The reaction H2O(g) → OH* + H* (dissociative adsorption; OH goes to the Ga atom and H to the P atom) at the two atoms of one dimer (bare Ga and bare P) on clean mixed-dimer GaP(001)-2×4 (periodic cell with a 2.36 nm² cross section) was studied in r2SCAN+rVV10, where its post-reaction bond distance R(O-Ga) of the newly formed bond equals 1.82 angstrom and its post-reaction bond distance R(H-P) of the newly formed bond equals 1.41 angstrom.